[PET-OMat-S (machine-learned potential)] trigonal BeZnSeTe (space group P3m1), at 0.5 GPa: volume = 23.0 Å³ per atom
[DFT-PBEsol] tetragonal Ag8Al (space group I4/mmm), (110) biaxial strain, ε_∥ = +3%, ε_⊥ = 0: density of states within about 0.2 eV of the Fermi level = 0.288 states/eV per atom, energy relative to the unstrained cell = 21.33 meV/atom, mean in-plane stress, positive in tension = 6.351 GPa
[SCAN] trigonal Zr3Hf2AlC2 (space group P3m1): density of states within about 0.2 eV of the Fermi level = 0.379 states/eV per atom
[revPBE0] monoclinic CdZn3S3Te (space group Cm), -1.5% [100] uniaxial strain: computed band gap = 1.98 eV